Formula	Symmetry	Functional	Result
ReIn2H5	I4mm	r2SCAN+rVV10	shortest Re–H bond length 1.67 Å; shortest In–H bond length 2.51 Å
La$_2$NI$_3$	C2/m, No. 12	r2SCAN+rVV10	electric field gradient V$_{zz}$ at N 1.93 ×10²¹ V/m²; electric field gradient asymmetry η at the nitrogen nucleus 0.23; magnitude of e²qQ/h at the N site 0.954 MHz; highest NQR transition frequency for N 0.772 MHz
C10H12ClN3O	P-1	r2SCAN+rVV10	single-crystal elastic constant C11 22.6 GPa; single-crystal elastic constant C12 4.4 GPa; single-crystal elastic constant C13 8.2 GPa; single-crystal elastic constant C22 40.9 GPa; single-crystal elastic constant C23 9.8 GPa; single-crystal elastic constant C33 31.4 GPa
AlAgGeTe$_4$	I$\bar{4}$, No. 82	r2SCAN+rVV10	single-crystal elastic constant C16 -0.4 GPa
RhCaAs$_2$	Pnma, No. 62	r2SCAN meta-GGA	real dielectric function ε$_1$(633 nm) 8.2; Im(ε) at 633 nm 15
Co$_3$YGeB	P6/mmm, No. 191	r2SCAN meta-GGA	worst-axis ρ$_{0λ}$ 42.2 ×10⁻¹⁶ Ω m²
HfK$_2$Br$_2$Cl$_4$	C2/m, No. 12	HSE06 hybrid DFT	calculated direct band gap 5.06 eV; calculated band gap including spin-orbit coupling 4.87 eV; calculated direct gap E$_g$,dir with spin-orbit coupling included 4.87 eV
Ca2RhAl3	P63/mmc	r2SCAN meta-GGA	electric field gradient V$_{zz}$ at Al -1.99 ×10²¹ V/m²; electric field gradient asymmetry η at the aluminum nucleus 0.24; magnitude of e²qQ/h at the Al site 7.05 MHz; highest NQR transition frequency for Al 2.09 MHz
Ti3CoNi2	P-3m1	r2SCAN meta-GGA	shortest Ti–Ni bond length 2.56 Å; shortest Ti–Co bond length 2.57 Å
Gd3Sb5O12	I-43m	r2SCAN meta-GGA	electric field gradient V$_{zz}$ at Gd -24.4 ×10²¹ V/m²; electric field gradient asymmetry η at the gadolinium nucleus 0.00; magnitude of e²qQ/h at the Gd site 750 MHz; highest NQR transition frequency for Gd 375 MHz
Pt3Sn4	R-3m	r2SCAN meta-GGA	hyperbolic spectral bandwidth Δ(ħω) 0.00 eV; interband ε$_2$ averaged over 800–2500 nm 30
Ti$_2$MnSe$_2$S$_2$	C2/m, No. 12	r2SCAN meta-GGA	shortest Ti–S bond length 2.41 Å; shortest Mn–S bond length 2.51 Å; shortest Ti–Se bond length 2.65 Å
AuCu$_4$Sr$_2$Sb$_3$	P$\bar{4}$m2, No. 115	r2SCAN meta-GGA	antimony 5p occupation number per atom 4.3; centroid of the occupied Sb 5p PDOS (E$_F$ = 0) -3.17 eV
Y$_8$C$_3$OSe$_3$	R$\bar{3}$m, No. 166	r2SCAN meta-GGA	real dielectric function ε$_1$(633 nm) 8.6; Im(ε) at 633 nm 6.3
Ga$_3$PtZr$_2$	Fmmm, No. 69	r2SCAN meta-GGA	magnetic moment 0.03 μB/atom
RuV$_{11}$	Immm, No. 71	r2SCAN meta-GGA	single-crystal elastic constant C11 272 GPa; single-crystal elastic constant C12 152 GPa; single-crystal elastic constant C13 205 GPa; single-crystal elastic constant C22 319 GPa; single-crystal elastic constant C23 150 GPa; single-crystal elastic constant C33 265 GPa